Calculated properties

HSE06 run on monoclinic HfO2 (P21/c), interstitial Mo, charge +3, spin 1/2, about C1 symmetry, nucleus: Hf with 7 O at 2.04 to 2.25 Å, 3.87 Å from the atom with the most spin (remark: hardly checked against measurements for such a metal; the isotropic part lacks core polarization) finished: isotropic hyperfine coupling constant of ¹⁷⁷Hf = 8.87 MHz, dipolar ¹⁷⁷Hf hyperfine coupling constant T (A∥ = a_iso + 2T) = 0.67 MHz